Calculated properties

crystal	symmetry	case	method	remark	result
Ba2TiMoO6	I4/mmm	S substituting for O, 1 in 18	DFT-PBEsol	-	density of states within about 0.4 eV of the Fermi level 0.339 states/eV per atom
CsAuS2	P4/mbm	-	r2SCAN+rVV10	-	volume 29 Å³/atom
MoTlOI4	C2	two-dimensional (2D) nanosheet, 2 layers	TASK	not the ground state	computed band gap 0.7 eV
MgRu4FeGa2	P4/mmm	-	DFT-r2SCAN	not the ground state	density of states within about 0.4 eV of the Fermi level 0.776 states/eV per atom; spin polarisation near the Fermi level 18.87 %; largest spin moment on one atom 2.684 μB
Au2ZnAt4 (101) surface	I-42m	5.7 Å film	DFT-r2SCAN	-	ionization energy 5.4 eV
La2Pd2Cu	C2/m	Mn substituting for Cu, 1 in 6	DFT-r2SCAN	-	substitution energy 0.1 eV
Cu2ZnGeS2Se2	Pmn21	-	DFT-r2SCAN	-	formation energy -0.5 eV/atom
ScCl3	R-3	-	GW (G0W0 from PBE)	-	computed band gap 6.4 eV
NbIr2Cu	-	film with its surfaces parallel to the (100) planes, about 8 Å thick ({110} on the underlying tetragonal axes)	HSEsol+SOC	-	work function 4.6 eV
BaAuSbSe3 (010) surface	P21/m	8.1 Å film	DFT-HSE06	-	electron affinity 3.6 eV
ZrRh8Sb2 (001) surface	Immm	12.1 Å film	DFT-HSE06	doubtful: it includes the strain energy of another functional's geometry	surface energy 1.9 J/m2
Ti6PdBi	Pm-3	neutral Bi vacancy, 32-atom cell, from the pure elements	DFT-PBEsol	-	formation energy 3.4 eV
Ta5W3	Im-3m	-	DFT-r2SCAN	-	formation energy -0.1 eV/atom
Sc2Pt8As	P4/mmm	neutral Pt vacancy (site 3 of 3), 33-atom cell	DFT-HSE06	-	density of states within about 0.4 eV of the Fermi level 0.308 states/eV per atom
Ga3AlSeTe5	Cm	Bi substituting for Te (site 2 of 5), 1 in 15	DFT (LDA)	doubtful: it includes the strain energy of another functional's geometry	substitution energy 0.9 eV
La6RuNi4Al3Sn	P-6m2	neutral Ru-on-Ni antisite (12-fold site), 30-atom cell, from the pure elements	DFT-PBEsol	-	formation energy 0.4 eV
Sn8Ge4Pb3Si	Pm	-	PET-OMat-S (machine-learned potential)	-	volume 33 Å³/atom
InSbGeTe4	R3m	two-dimensional (2D) nanosheet, 1 layer	HSE03	-	computed smallest direct gap 1.030 eV
AgInPtO4	Imma	Ni substituting for Ag, 1 in 4	HISS	doubtful: the moment doesn't fit the electron count, so bands are partly filled on this k-mesh	computed widest gap near the Fermi level 2.333 eV; computed gap between filled and empty levels 0.000 eV; net spin moment of the cell 2 μB; largest spin moment on one atom 1.775 μB
FeCo2Ga	P4/mmm	neutral Co on the Fe site, 32-atom cell, from the pure elements	mBEEF	doubtful: it includes the strain energy of another functional's geometry	formation energy 0.2 eV
CaMg3O12	C2	-	DFT-PBEsol	-	volume 10 Å³/atom
TiW5Al2	P-4m2	-	optB88-vdW	-	density of states within about 0.4 eV of the Fermi level 0.573 states/eV per atom
MoPt3Pd3	P63/m	-	EAM (force field)	-	lowest optical phonon at the zone centre (negative if imaginary) 67.29 cm⁻¹
CrMoCN	P3m1	-	DFT-PBEsol	without LO-TO splitting	highest zone-center phonon frequency 715 cm-1